tetragonal V7Cr (space group I4/mmm, #139) ((001) biaxial strain, ε = -1.5%) was studied in DFT (PBEsol) (remark: without LO-TO splitting), where its top optical phonon equals 296 cm⁻¹.
CaAg2Ge2 (space group I4/mmm) (on the lattice of CaNi2Ge2) was studied in DFT (PBEsol), where its resistivity times mean free path, ρλ (along c) equals 10.86 10⁻¹⁶ Ω m².
trigonal AlSiCN (space group P3m1, #156) (at a pressure of 4 GPa) was studied in DFT-LDA, where its calculated band gap equals 3.27 eV.
cubic Ag7Pt (space group Fm-3m, #225) (lattice fixed to that of Rh7Pt) was studied in HSE06 hybrid DFT, where its calculated band gap equals 0.00 eV.
Within HSE12s, Si3P4 (space group Fd-3m) is found to have a calculated band gap of 0.00 eV.
rhombohedral Cd3HgSb4P4 (space group R3m, #160) was studied in SOGGA (remark: doubtful), where its density of states within about 0.4 eV of the Fermi level equals 0.359 states/eV per atom.
Within rMS-RPBEl, tetragonal Fr2BaCl4 (space group I4/mmm, #139) is found to have a volume of 49.7 Å³ per atom.
magnesite (MgCO3) (space group R-3c) was studied in DFT-LDA, where its hole mass (harmonic mean over directions) equals 2.837 m_e.
orthorhombic TiSi3C4 (space group Amm2, #38) was studied in HSE06 hybrid DFT, where its calculated smallest direct gap equals 2.558 eV.
Within DFT-LDA, tetragonal RbKCa2As2 (space group P4mm, #99) is found to have a calculated smallest direct gap of 1.305 eV.
monoclinic Rb2PdSeS (space group C2/m, #12) was studied in MACE-MPA-0 (machine-learned potential), where its shear modulus (Hill average) equals 11.85 GPa, its Young's modulus (Hill average) equals 31.07 GPa, its highest zone-centre vibration of the computed cell equals 290.0 cm⁻¹, its energy of mixing from Rb2PdS2 and Rb2PdSe2 in the Immm structure equals 5.987 meV/atom, its Poisson's ratio (Hill average) equals 0.311 and its longitudinal speed of sound in a polycrystal equals 3.118 km/s.
Within BLYP, tetragonal VPd2Cu (space group I4/mmm, #139) is found to have a density of states within about 0.4 eV of the Fermi level of 0.808 states/eV per atom and a largest spin moment on one atom of 1.207 μB.